Simulation summary

Q: What does r2SCAN-D4//ωB97X-D3(BJ) give for the gas-phase dissociative electron attachment e⁻ + Hf(MeCp)Me → HfMe⁻ + MeCp (remark: not checked against measurements)?
A: The thermodynamic threshold (T = 0 K) is 3.99 eV.

Task: estimate the r2SCAN-D4//ωB97X-D3(BJ) result for O⁻ formation from gaseous NbO(NH2)3 by electron-induced ion-pair dissociation, leaving Nb(NH2)3⁺ (remark: not checked against measurements; a structure keeps a stray imaginary mode).
Answer: thermodynamic threshold (T = 0 K) 12.18 eV

Q: What does PBE0-D3(BJ)//ωB97X-D3(BJ) give for the gas-phase dissociative ionization e⁻ + SnH(NMe2)2 → Sn(NMe2)2 + H⁺ + 2 e⁻ (remark: not checked against measurements)?
A: The thermodynamic threshold (T = 0 K) is 14.83 eV.

Q: What does r2SCAN-D4//ωB97X-D3(BJ) give for the gas-phase dissociative ionization e⁻ + TeCl4 → TeCl3 + Cl⁺ + 2 e⁻ (remark: not checked against measurements)?
A: The thermodynamic threshold (T = 0 K) is 15.51 eV.

Q: What does PBE0-D3(BJ)//ωB97X-D3(BJ) give for the gas-phase electron-impact dissociative ionization ZrClBr2 + e⁻ → Br⁺ + ZrClBr + 2e⁻ (remark: not checked against measurements)?
A: The thermodynamic threshold (T = 0 K) is 16.30 eV.

Task: estimate the ωB97M-V//ωB97X-D3(BJ) result for dissociative electron ionisation of an isolated CF3CF=CH2 molecule into CF3CCH2⁺, atomic fluorine and 2 outgoing electrons (parent molecule: 2,3,3,3-tetrafluoropropene).
Answer: thermodynamic threshold (T = 0 K) 14.43 eV

Task: estimate the CCSD(T)//ωB97X-D3(BJ) result for the gas-phase dissociative electron attachment e⁻ + B(SiH3)Cl2 → B(SiH3)Cl⁻ + Cl (remark: not checked against measurements; a ground state's spin is unsure).
Answer: thermodynamic threshold (T = 0 K) 4.15 eV

Task: estimate the ωB97M-V//ωB97X-D3(BJ) result for the gas-phase dissociative ionization e⁻ + MoOCl(NEtMe) → MoO(NEtMe) + Cl⁺ + 2 e⁻ (remark: not checked against measurements; a ground state's spin is unsure).
Answer: thermodynamic threshold (T = 0 K) 17.46 eV

Q: What does PBE0-D3(BJ)//ωB97X-D3(BJ) give for the gas-phase dissociative electron attachment e⁻ + SbF2Br → SbF2 + Br⁻ (remark: not checked against measurements)?
A: The thermodynamic threshold (T = 0 K) is -0.21 eV.

Q: What does ωB97M-V//ωB97X-D3(BJ) give for the gas-phase dissociative ionization e⁻ + AlH(OtBu) → Al(OtBu) + H⁺ + 2 e⁻ (remark: not checked against measurements)?
A: The thermodynamic threshold (T = 0 K) is 14.73 eV.

Task: estimate the B2GP-PLYP-D3(BJ)//ωB97X-D3(BJ) result for the gas-phase dissociative electron attachment e⁻ + ReO3(NH2) → ReO3⁻ + NH2 (remark: not checked against measurements).
Answer: thermodynamic threshold (T = 0 K) 0.73 eV

Task: estimate the B2GP-PLYP-D3(BJ)//ωB97X-D3(BJ) result for the gas-phase dissociative ionization e⁻ + GeCl3(dmp) → GeCl3⁺ + dmp + 2 e⁻ (dmp: 3-dimethylaminopropyl) (remark: not checked against measurements).
Answer: thermodynamic threshold (T = 0 K) 11.92 eV

Task: estimate the PBE0-D3(BJ)//ωB97X-D3(BJ) result for e + GaCl(PH3) → Cl + Ga(PH3)+ + 2e (dissociative ionization, gas phase) (remark: not checked against measurements).
Answer: thermodynamic threshold (T = 0 K) 10.00 eV

Task: estimate the ωB97M-V//ωB97X-D3(BJ) result for the gas-phase dissociative electron attachment e⁻ + Ga(OEt) → Ga⁻ + OEt (remark: not checked against measurements; an atom's spin-orbit lowering may be too small; a structure keeps a stray imaginary mode).
Answer: thermodynamic threshold (T = 0 K) 3.81 eV

Q: What does PBE0-D3(BJ)//ωB97X-D3(BJ) give for the gas-phase electron-impact dissociative ionization SbFBr + e⁻ → F⁺ + SbBr + 2e⁻ (remark: not checked against measurements)?
A: The thermodynamic threshold (T = 0 K) is 21.64 eV.

Task: estimate the CCSD(T)//ωB97X-D3(BJ) result for the gas-phase electron-impact dissociative ionization AlCl(OH)2 + e⁻ → Cl⁺ + Al(OH)2 + 2e⁻ (remark: not checked against measurements).
Answer: thermodynamic threshold (T = 0 K) 18.01 eV

Task: estimate the PBE0-D3(BJ)//ωB97X-D3(BJ) result for the gas-phase electron-impact dissociative ionization SnHCl3 + e⁻ → Cl⁺ + SnHCl2 + 2e⁻ (remark: not checked against measurements).
Answer: thermodynamic threshold (T = 0 K) 16.65 eV

Q: What does ωB97M-V//ωB97X-D3(BJ) give for the gas-phase dissociative electron attachment e⁻ + AlH2Ph → AlHPh⁻ + H (remark: not checked against measurements)?
A: The thermodynamic threshold (T = 0 K) is 2.43 eV.

Q: What does ωB97M-V//ωB97X-D3(BJ) give for the gas-phase dissociative electron attachment e⁻ + GaMe(SMe) → Ga(SMe)⁻ + CH3 (remark: not checked against measurements)?
A: The thermodynamic threshold (T = 0 K) is 0.90 eV.

Task: estimate the CCSD(T)//ωB97X-D3(BJ) result for the gas-phase dissociative ionization e⁻ + SnH2(OMe2) → SnH(OMe2) + H⁺ + 2 e⁻ (remark: not checked against measurements).
Answer: thermodynamic threshold (T = 0 K) 16.36 eV

Task: estimate the B2GP-PLYP-D3(BJ)//ωB97X-D3(BJ) result for the reaction N2F4(g) + e⁻ → NF2⁺(g) + NF2(g) + 2e⁻ (parent molecule: tetrafluorohydrazine) (remark: this method's mean absolute error is over its lab check's limit).
Answer: thermodynamic threshold (T = 0 K) 12.32 eV

Task: estimate the ωB97M-V//ωB97X-D3(BJ) result for the gas-phase ion-pair formation e⁻ + SnFI3 → SnI3⁺ + F⁻ + e⁻ (remark: not checked against measurements).
Answer: thermodynamic threshold (T = 0 K) 8.87 eV

Task: estimate the r2SCAN-D4//ωB97X-D3(BJ) result for the gas-phase dissociative ionization e⁻ + AsCl2(NEt2) → AsCl(NEt2)⁺ + Cl + 2 e⁻ (remark: not checked against measurements).
Answer: thermodynamic threshold (T = 0 K) 9.90 eV

Task: estimate the r2SCAN-D4//ωB97X-D3(BJ) result for the gas-phase dissociative ionization e⁻ + c-C4F8 → c-C4F7 + F⁺ + 2 e⁻ (parent molecule: octafluorocyclobutane).
Answer: thermodynamic threshold (T = 0 K) 22.22 eV

Q: What does r2SCAN-D4//ωB97X-D3(BJ) give for the gas-phase dissociative ionization e⁻ + AlH(iPr) → AlH + iPr⁺ + 2 e⁻ (remark: not checked against measurements)?
A: The thermodynamic threshold (T = 0 K) is 9.03 eV.

Task: estimate the PBE0-D3(BJ)//ωB97X-D3(BJ) result for dissociative electron attachment to gas-phase OsI2 yielding OsI⁻ + I (remark: not checked against measurements; includes a large, rough spin-orbit shift).
Answer: thermodynamic threshold (T = 0 K) 1.18 eV

Q: What does CCSD(T)//ωB97X-D3(BJ) give for the gas-phase DEA channel Si(CF3)F2 + e⁻ → SiF2 + CF3⁻ (remark: not checked against measurements)?
A: The thermodynamic threshold (T = 0 K) is -0.37 eV.

Q: What does B2GP-PLYP-D3(BJ)//ωB97X-D3(BJ) give for the gas-phase dissociative electron attachment e⁻ + InCl(NH2)2 → InCl(NH2)⁻ + NH2 (remark: not checked against measurements)?
A: The thermodynamic threshold (T = 0 K) is 0.36 eV.

Task: estimate the ωB97M-V//ωB97X-D3(BJ) result for the gas-phase ion-pair formation e⁻ + SnBrI2 → SnBrI⁺ + I⁻ + e⁻ (remark: not checked against measurements).
Answer: thermodynamic threshold (T = 0 K) 6.99 eV

Q: What does B2GP-PLYP-D3(BJ)//ωB97X-D3(BJ) give for Cl⁻ production by DEA to gas-phase SiF2ClI with SiF2I as the neutral fragment (remark: not checked against measurements)?
A: The thermodynamic threshold (T = 0 K) is 1.18 eV.

Task: estimate the r2SCAN-D4//ωB97X-D3(BJ) result for ion-pair dissociation of gaseous SeBr into Se⁺ and Br⁻ by electron impact (remark: not checked against measurements).
Answer: thermodynamic threshold (T = 0 K) 8.95 eV

Task: estimate the B2GP-PLYP-D3(BJ)//ωB97X-D3(BJ) result for Br⁻ production by DEA to gas-phase MnBr(CO)3 with Mn(CO)3 as the neutral fragment (remark: not checked against measurements; the double hybrid and the other functionals disagree; spin-contaminated).
Answer: thermodynamic threshold (T = 0 K) 1.15 eV